1. MgCuAs (Pnma): r2SCAN meta-GGA ΔE_f -0.44 eV atom⁻¹
2. orthorhombic Zn2SnGeN4 (No. 31): r2SCAN meta-GGA ΔE_f -0.20 eV atom⁻¹
3. monoclinic LiZnGaSe3 (No. 8): r²SCAN+rVV10 ΔE_f -0.95 eV atom⁻¹
4. tetragonal Ca2FeIr5B2 (No. 127): r2SCAN meta-GGA ΔE_f -0.48 eV atom⁻¹
5. monoclinic Pd4CuGa (No. 12): r2SCAN meta-GGA ΔE_f -0.38 eV atom⁻¹
6. AgMg2AlTe4 (I-42m): HSEsol ΔE_f -0.74 eV atom⁻¹
7. Hf2Co2Ga (Immm): r2SCAN meta-GGA ΔE_f -0.39 eV atom⁻¹
8. tetragonal YMg7Ni16O32 (No. 121): r²SCAN+U ΔE_f -1.60 eV atom⁻¹